DFT results

LuAlSi2O7 [C2]; TASK (remark: doubtful); harmonic mean of the directional hole effective masses 3.025 m0
Rb2KTlBr4 [P2/m]; PBEsol (remark: doubtful: two programs disagree under PBEsol); harmonic mean of the directional hole effective masses 1.716 m0